{"formula": "hafnium zirconate (HfZrO4)", "sg": "#4", "case": "interstitial Fe atom, an ordered alloy, with the pure elements as reservoirs", "xc": "HSE", "remark": "a lower state may be missing; a hybrid suits this metal reservoir poorly; not checked against measurements", "formation energy at the VBM for charge state 0 [eV]": 4.45, "formation energy at the VBM for charge state -1 [eV]": 9.13, "formation energy at the VBM for charge state -2 [eV]": 14.41}